Computed values

At the one-shot HSE06 on r2SCAN+rVV10 orbitals and geometries level, an antipolar o-Hf0.5Zr0.5O2 (100) film (Pbca, freestanding, 4 cation layers thick) (Miller indices referred to a 10.0 × 5.2 × 5.1 Å cell, alternating Hf and Zr planes, clean surface) (remark: not checked against measurements; the k-mesh can miss a band edge) shows an ionisation energy (mean of both faces) of 8.16 eV, an electron affinity (mean of both faces) of 2.81 eV and a calculated band gap (counting any surface states) of 5.35 eV.

According to r2SCAN+rVV10, a free-standing (011) slab of polar orthorhombic (Pca21) HfO2 with 8 cation layers (c as the polar axis, 3 surface oxygen exchanged one-for-one for NH on each side per 37 Å² cell) (remark: not checked against measurements; sensitive to the arrangement of H; the k-mesh can miss a band edge) has an ionisation energy (polarization's positive face) of 3.88 eV, an ionisation energy (polarization's negative face) of 5.20 eV, an electron affinity (polarization's positive face) of 0.92 eV, an electron affinity (polarization's negative face) of 2.24 eV and a calculated band gap (counting any surface states) of 2.96 eV.

According to one-shot HSE06 on r2SCAN+rVV10 orbitals and geometries, a free-standing (111) film of 5 cation layers cut from monoclinic (P21/c) ZrO2 (with 4 H2O taken up on each face per 49 Å² cell) (remark: not checked against measurements; sensitive to the arrangement of H; the k-mesh can miss a band edge) has an ionisation energy (mean of both faces) of 7.14 eV, an electron affinity (mean of both faces) of 1.67 eV and a calculated band gap (counting any surface states) of 5.48 eV.